First-principles data

## Sn2Ge2Si3 (space group R3m), +0.8% biaxial strain in the (0001) plane
GGA-PBEsol results
average volume per atom: 24.9 Å³/atom

## tetragonal Zr2WAl (space group P4/mmm, #123), at the lattice parameters of Ti2WAl
PET-MAD-S 1.6 (machine-learned potential) results
elastic stiffness coefficient c44: 77.23 GPa
Poisson's ratio from the Hill-averaged bulk and shear moduli: 0.377
polycrystalline longitudinal elastic wave velocity v_l: 5.271 km/s
aggregate shear-wave velocity V_S: 2.343 km/s
θ_D from elastic constants: 311.9 K